First-principles data

| compound | symmetry | system | method | result |
|---|---|---|---|---|
| Nb | Fddd | - | PBEsol | electronic density of states near the Fermi level (within about 0.2 eV) 1.106 states/eV per atom; average electron speed at the Fermi level 5.639 10⁵ m/s |
| Ni2PtSi4 | R-3m | - | HSE06 | electronic density of states near the Fermi level (within about 0.2 eV) 0.211 states/eV per atom; Voigt–Reuss–Hill shear modulus 70.30 GPa; VRH Young's modulus 187.0 GPa; elastic stiffness constant C11 263.0 GPa; elastic stiffness constant C12 183.2 GPa; elastic stiffness constant C13 90.90 GPa |
| Ba4SbTe2Cl | I4/mmm | - | PBEsol | average volume per atom 40.4 A^3/atom |
| Al3BN2As2 | Cm | - | PET-MAD-S 1.6 (machine-learned potential) | average volume per atom 14.0 A^3/atom |
| Cs5F4Br | C2/m | - | AM05 | ΔHf -2.66 eV per atom |
| KNa2POS3 | Cm | +1.5% biaxial strain in the (001) plane | PBEsol | lowest zone-center optical phonon frequency (negative if imaginary) 75.16 1/cm; mean clamped-ion dielectric constant 3.473; long-wavelength index of refraction (isotropic average) 1.863 |
| Zn2Mg2S3Te | P3m1 | under 2 GPa | PBEsol | average volume per atom 22.3 A^3/atom |
| zirconium diantimonide | P4/nmm | - | r2SCAN | ρλ figure of merit for c-axis transport 60.23 10⁻¹⁶ Ω m² |